Calculated properties

Ca$_{2}$CdSb$_{2}$ (calcium cadmium antimonide) in Pnma, (001) surface, 8.7 Å film / HSE03 / calculated band-gap energy: 0.84 eV